{"compound": "Ca2AuGa(110) surface", "space_group": "P4/mmm", "system": "10.1 Å film", "method": "PBEsol", "surface energy γ [J/m²]": 0.72}
{"compound": "K2SCl4Br2", "space_group": "I4/m", "system": "(101) surface, 17.0 Å film", "method": "MS1", "conduction band minimum below the vacuum level [eV]": 4.05}
{"compound": "WInO4(010) surface", "space_group": "Cmmm", "system": "10.5 Å film", "method": "PBEsol", "surface energy γ [J/m²]": 0.73}
{"compound": "IrPtNi2Al4", "space_group": "I4mm", "method": "r2SCAN", "unit-cell edge length a [Å]": 4.061, "c-axis length [Å]": 12.60, "mass density [g/cm^3]": 9.793, "average nearest-neighbor distance ⟨d_NN⟩ [Å]": 2.535, "shortest interatomic contact [Å]": 2.521}
{"compound": "La2BiO5", "space_group": "C2", "system": "neutral native O interstitial, 32-atom cell, from the pure elements", "method": "SevenNet-0 (machine-learned potential)", "E_f [eV]": -0.58}
{"compound": "MnFe2Co8Ni(010) surface", "space_group": "Cmm2", "system": "15.7 Å film", "method": "MACE-MPA-0 (machine-learned potential)", "surface energy γ [J/m²]": 2.69}
{"compound": "TlMnCl3", "space_group": "Pnma", "method": "PBEsol", "volume per atom [Å³ per atom]": 24.1}
{"compound": "Sc2RhPd", "space_group": "P4/mmm", "method": "MACE-MPA-0 (machine-learned potential)", "elastic stiffness constant C44 [GPa]": 45.98, "ν_H": 0.340, "aggregate compressional wave velocity V_P [km s⁻¹]": 4.921, "isotropic aggregate V_S [km s⁻¹]": 2.422, "θ_D from the mean sound velocity [K]": 312.2}